Task: estimate the the Bethe-Salpeter equation (on r2SCAN's bands) result for K2P2TeO8 [P4bm] (gap: G0W0).
Answer: BSE binding energy of the lowest singlet exciton 1.665 eV, E(first bright exciton) − E(S_1) 364 meV, energy of the first non-dark singlet exciton relative to the lowest singlet 364 meV and singlet–triplet energy gap ΔE_ST 503.8 meV

Q: What does r2SCAN give for Pb6TiO8 (lead titanium oxide) [P21, #4]?
A: The crystallographic density D_x is 7.98 g cm⁻³, the decomposition energy (negative if stable) is 52 meV atom⁻¹ and the atomization energy per atom is 4.58 eV atom⁻¹.